formula	symmetry	method	remark	result
orthorhombic Ag5 Cr1	No. 65	PET-OMat-S (machine-learned potential)	-	V/N 18 A^3/atom
LaNiCu2	R3m	HSE12s	-	electronic DOS in a window of about ±0.2 eV centered on the Fermi energy 0.430 states/eV per atom; mean Fermi speed 4.458 10⁵ m/s
monoclinic Ba4 Cu1 Na1 O6	No. 12	r2SCAN	doubtful: the cell and its end members may not have kept one structure	energy relative to the composition-weighted average of Ba2NaO3 and Ba2CuO3 in their Immm forms -135.8 meV atom⁻¹
monoclinic Mg6 Nb1 Pb3 Ti2	No. 12	PBEsol	-	bulk modulus B 71 GPa